Calculated properties

Cl_O defect in amorphous Ga2O3, at an O site originally bonded to Ga at 1.81 Å, Ga at 1.89 Å, Ga at 1.90 Å
functional: HSE06 (relaxed in HSE06)
remark: a learned potential made the glass; not checked against measurements; one site in one model; one of its charges may have a lower form; the ion has left its site, so it's more like an interstitial near a neutral vacancy; includes a lasting rearrangement of the glass
trap depth E_c − E_t (1−/1+): 0.24 eV

a free-standing (001) film of 6 cation layers cut from polar orthorhombic (Pca21) Hf0.5Zr0.5O2, polar axis c, Hf and Zr in alternate planes, 1×2 cell, with 2 × (OH⁻ added on the positive face and H⁺ added on the negative face), doped with 1 N for O and 1 F for O per 53 Å² cell, dopants in the outermost cation layer at the polarization's positive face
functional: PBEsol on r2SCAN+rVV10 geometries
remark: the same calculation in r2SCAN+rVV10 missed its lab check; includes a lasting rearrangement of the host
dopant segregation energy with respect to the film centre (negative if favourable): -1.469 eV per N